Relaxed structures from a DFT study of these cases:
- tetrakis(dimethylamido)hafnium adsorbed on a full inhibitor layer of butyltrihydroxysilane (bound by Si(nBu)(OH)3 → SiC4H11O3* + ½ H2; 5.1 per nm²) on bare Ru(0001)
- the reaction [C4H11O3Si]H* + Hf(NMe2)4 → [C4H11O3Si]Hf(NMe2)3* + HNMe2 (Hf(NMe2)4 = tetrakis(dimethylamido)hafnium) at a full inhibitor layer of butyltrihydroxysilane (bound by Si(nBu)(OH)3 → SiC4H11O3* + ½ H2; 5.1 per nm²) on bare Ru(0001)
- the reaction Hf(NMe2)4 → C8H23HfN4* + H* (by C-H scission; Hf(NMe2)4 = tetrakis(dimethylamido)hafnium) at a full inhibitor layer of butyltrihydroxysilane (bound by Si(nBu)(OH)3 → SiC4H11O3* + ½ H2; 5.1 per nm²) on bare Ru(0001)
- the reaction Hf(NMe2)4 → Hf(NMe2)3* + NMe2* (Hf(NMe2)4 = tetrakis(dimethylamido)hafnium) at a full inhibitor layer of butyltrihydroxysilane (bound by Si(nBu)(OH)3 → SiC4H11O3* + ½ H2; 5.1 per nm²) on bare Ru(0001)
- tetrakis(dimethylamido)hafnium adsorbed on a full inhibitor layer of butyltrihydroxysilane (bound by Si(nBu)(OH)3 → SiC4H11O3* + ½ H2; 5.1 per nm²), less one molecule per cell, on bare Ru(0001)
- the reaction [C4H10O3Si]H* + Hf(NMe2)4 → [C4H10O3Si]Hf(NMe2)3* + HNMe2 (Hf(NMe2)4 = tetrakis(dimethylamido)hafnium) at a full inhibitor layer of butyltrihydroxysilane (bound by Si(nBu)(OH)3 → SiC4H11O3* + ½ H2; 5.1 per nm²), less one molecule per cell, on bare Ru(0001)
- the reaction Hf(NMe2)4 → C8H23HfN4* + H* (by C-H scission; Hf(NMe2)4 = tetrakis(dimethylamido)hafnium) at a full inhibitor layer of butyltrihydroxysilane (bound by Si(nBu)(OH)3 → SiC4H11O3* + ½ H2; 5.1 per nm²), less one molecule per cell, on bare Ru(0001)
- the reaction Hf(NMe2)4 → Hf(NMe2)3* + NMe2* (Hf(NMe2)4 = tetrakis(dimethylamido)hafnium) at a full inhibitor layer of butyltrihydroxysilane (bound by Si(nBu)(OH)3 → SiC4H11O3* + ½ H2; 5.1 per nm²), less one molecule per cell, on bare Ru(0001)

They can include metastable forms and reference structures, such as a clean host or a free molecule. Learned potentials proposed many of the starting structures, and made any amorphous part.

A slab (C34H94HfN3O21Ru100Si7), relaxed in r2SCAN+rVV10 with the first 50 atoms held:
260
Lattice="13.485 0 0 -6.7425 11.6784 0 0 0 35" pbc="T T F"
Ru 0 1.557 6
Ru 2.697 1.557 6
Ru 5.394 1.557 6
Ru 8.091 1.557 6
Ru 10.788 1.557 6
Ru -1.349 3.893 6
Ru 1.348 3.893 6
Ru 4.045 3.893 6
Ru 6.742 3.893 6
Ru 9.439 3.893 6
Ru -2.697 6.229 6
Ru 0 6.229 6
Ru 2.697 6.229 6
Ru 5.394 6.229 6
Ru 8.091 6.229 6
Ru -4.046 8.564 6
Ru -1.349 8.564 6
Ru 1.348 8.564 6
Ru 4.045 8.564 6
Ru 6.742 8.564 6
Ru -5.394 10.9 6
Ru -2.697 10.9 6
Ru 0 10.9 6
Ru 2.697 10.9 6
Ru 5.394 10.9 6
Ru 1.348 0.779 8.126
Ru 4.045 0.779 8.126
Ru 6.742 0.779 8.126
Ru 9.439 0.779 8.126
Ru 12.136 0.779 8.126
Ru 0 3.114 8.126
Ru 2.697 3.114 8.126
Ru 5.394 3.114 8.126
Ru 8.091 3.114 8.126
Ru 10.788 3.114 8.126
Ru -1.349 5.45 8.126
Ru 1.348 5.45 8.126
Ru 4.045 5.45 8.126
Ru 6.742 5.45 8.126
Ru 9.439 5.45 8.126
Ru -2.697 7.786 8.126
Ru 0 7.786 8.126
Ru 2.697 7.786 8.126
Ru 5.394 7.786 8.126
Ru 8.091 7.786 8.126
Ru -4.046 10.121 8.126
Ru -1.349 10.121 8.126
Ru 1.348 10.121 8.126
Ru 4.045 10.121 8.126
Ru 6.742 10.121 8.126
Ru 2.696 1.552 10.247
Ru 5.39 1.558 10.246
Ru 8.082 1.558 10.239
Ru 10.793 1.564 10.245
Ru 4.041 3.891 10.241
Ru 6.739 3.902 10.247
Ru 5.395 6.227 10.244
Ru -0.001 10.901 10.241
Ru 0.008 1.559 10.262
Ru -1.342 3.893 10.265
Ru 1.347 3.884 10.263
Ru 9.441 3.892 10.259
Ru -2.696 6.22 10.261
Ru 0.006 6.219 10.276
Ru 2.695 6.228 10.256
Ru 8.08 6.229 10.269
Ru -4.048 8.565 10.267
Ru -1.34 8.564 10.269
Ru 1.348 8.561 10.262
Ru 4.046 8.577 10.256
Ru 6.75 8.57 10.26
Ru -5.385 10.905 10.267
Ru -2.694 10.897 10.254
Ru 2.704 10.901 10.252
Ru 5.396 10.901 10.259
Ru 1.36 0.787 12.294
Ru 4.07 0.806 12.284
Ru 6.698 0.8 12.256
Ru 9.423 0.804 12.273
Ru 12.163 0.786 12.261
Ru 0.017 3.089 12.336
Ru 2.738 3.076 12.289
Ru 5.367 3.085 12.276
Ru 8.052 3.098 12.286
Ru 10.792 3.098 12.301
Ru -1.358 5.449 12.305
Ru 1.411 5.413 12.322
Ru 4.046 5.415 12.253
Ru 6.681 5.425 12.326
Ru 9.411 5.447 12.301
Ru -2.685 7.774 12.285
Ru 0.029 7.766 12.32
Ru 2.716 7.788 12.288
Ru 5.387 7.769 12.275
Ru 8.071 7.796 12.311
Ru -4.019 10.138 12.32
Ru -1.322 10.149 12.309
Ru 1.352 10.14 12.273
Ru 4.046 10.157 12.308
Ru 6.745 10.159 12.313
O 10.819 2.986 14.399
O 6.465 5.235 14.432
O -1.441 5.497 14.43
O 5.316 7.745 14.427
O 2.863 7.79 14.364
O -1.188 10.125 14.402
O 1.359 10.313 14.41
O 4.042 10.378 14.428
O 9.408 0.944 14.505
H 2.654 2.837 14.545
O 7.951 3.122 14.465
O 9.134 5.511 14.489
O -2.6 7.733 14.455
O 7.999 7.915 14.453
O -3.855 9.884 14.504
O 6.539 10.103 14.518
H 1.615 0.742 14.645
H 10.158 1.644 14.615
O -0.095 3.277 14.581
H 8.921 6.476 14.61
H 4.308 7.868 14.606
H -4.533 9.131 14.575
H 5.569 10.392 14.599
H 0.64 3.907 14.72
O 1.756 5.363 14.668
H -0.392 6.634 14.675
H -2.193 6.837 14.673
O 0.224 7.435 14.655
H 0.375 10.294 14.652
H 8.47 2.372 14.81
H 2.638 4.976 14.904
Si -1.564 3.979 15.025
Si -2.387 9.278 15.04
Si 2.717 11.031 15.041
H 5.625 2.059 15.073
Si 7.805 4.654 15.077
Si 6.624 8.517 15.05
H 3.255 0.43 15.186
Si 1.737 6.984 15.154
H 5.002 4.879 15.311
C 2.332 0.943 15.472
C 2.584 2.431 15.579
O 4.185 4.614 15.812
O 5.477 2.235 16.016
H 1.73 2.936 16.037
H -0.298 0.788 16.208
Si 4.115 3.062 16.398
H 0.36 11.43 16.549
H -5.081 10.926 16.585
C 1.745 0.327 16.732
C -1.82 4.171 16.859
C 7.969 4.77 16.928
H -2.494 5.036 16.921
C 6.674 8.545 16.899
C -2.289 9.313 16.892
C 2.486 11.035 16.874
C 2.127 7.07 16.972
H 2.957 7.787 17.021
C 0.377 0.904 17.062
H 8.008 1.138 17.073
H 10.172 2.63 17.093
H 8.667 5.606 17.078
H 5.45 10.327 17.064
C 7.909 0.056 17.228
H 5.986 5.608 17.222
H 2.594 6.111 17.229
H 7.669 8.94 17.153
H -1.264 9.606 17.151
H 2.468 9.998 17.229
H -2.923 10.141 17.236
H 0.435 1.97 17.288
H 8.505 3.888 17.293
H -0.89 4.508 17.332
H 6.661 7.522 17.277
H -1.961 7.233 17.365
H -3.653 7.69 17.375
H 3.323 11.518 17.389
H 2.438 0.484 17.569
H 4.645 8.862 17.575
C 5.607 9.386 17.603
H 11.727 2.182 17.744
C 11.032 3.023 17.651
C -2.649 8.037 17.654
C 6.719 5.015 17.777
H 0.621 8.396 17.796
H -0.075 0.411 17.924
O 3.975 3.003 18.019
H 6.217 4.066 17.984
C 1.105 7.444 18.045
H 0.298 6.702 18.087
H 5.32 0.118 18.364
H 1.517 4.37 18.386
H 6.234 1.583 18.662
C 0.703 11.477 18.653
H 0.565 10.4 18.797
C 6.146 0.53 18.949
H 0.063 3.482 18.883
H 10.017 4.404 18.934
H 7.624 6.616 18.893
C 10.569 3.467 19.037
C 5.978 9.701 19.048
H 6.961 10.18 19.047
C 7.017 5.725 19.094
H 8.78 2.265 19.163
C 0.902 4.091 19.246
H 5.134 6.786 19.187
C -2.575 8.25 19.161
H 4.885 11.561 19.235
H 2.58 8.304 19.336
H 8.227 0.1 19.357
C 1.789 7.547 19.407
H -1.612 8.717 19.396
H -3.339 8.98 19.451
H 1.319 0.61 19.6
H 2.306 6.601 19.609
H 6.101 8.768 19.604
H -4.513 10.772 19.581
C 9.69 2.447 19.741
H -2.042 3.704 19.655
H 0.474 5.011 19.668
H 7.636 5.081 19.73
H -1.983 6.239 19.7
C 5.741 6.131 19.819
H -3.718 6.522 19.797
H 3.976 10.151 19.767
C 4.973 10.601 19.751
H 10.2 1.488 19.863
Hf 3.518 2.6 19.912
H 5.882 0.464 20.004
C -2.741 6.978 19.973
H 5.132 5.259 20.064
N 1.673 3.36 20.226
C -4.757 11.655 20.191
H 6.616 2.892 20.395
H 0.406 8.864 20.447
N 3.164 0.708 20.601
C 0.866 7.881 20.57
H 9.388 2.792 20.734
H 0.059 7.15 20.659
H 5.95 6.661 20.752
H 5.266 10.804 20.783
H -0.048 2.443 21.04
H -2.652 7.17 21.045
H -2.397 10.7 21.128
H -5.327 11.297 21.063
C 0.847 2.999 21.362
C 6.226 3.191 21.369
N 4.781 3.251 21.365
H 1.412 7.89 21.515
H 6.666 4.168 21.615
C -2.809 11.626 21.561
H 4.764 0.539 21.949
H 0.5 3.891 21.905
H 1.397 2.366 22.06
H 6.598 2.471 22.115
H -3.437 11.327 22.415
H 3.196 3.837 22.624
C 4.287 3.789 22.618
H 4.664 4.809 22.788
H 4.606 3.176 23.474
